Calculated properties

With r2SCAN, we obtain for a (221)-oriented Mg<sub>2</sub>Pt<sub>5</sub>Ge surface (Cmmm) (remark: on (221), O next to Mg and Pt, H to Pt) an energy of H2O's fragments side by side in r2SCAN of -0.82 eV.
Calculations on a (110)-oriented NiRh<sub>3</sub>Zn<sub>4</sub> surface (P4/mmm) with r2SCAN (remark: on (110), O next to Ni and Zn, H to Ni and Rh) yield an energy of H2O's fragments side by side in r2SCAN of -0.75 eV.
With r2SCAN, we obtain for a (100)-oriented Na<sub>2</sub>MnO<sub>2</sub> surface (C2/c) (remark: on (100), O next to Mn and Na, H to Mn) an energy of H2O's fragments side by side in r2SCAN of -0.69 eV.
Calculations on a (131)-oriented NbFeB<sub>3</sub> surface (Cmcm) with r2SCAN (remark: on (131), O next to Nb, H to B and Fe) yield an energy of H2O's fragments side by side in r2SCAN of -0.87 eV.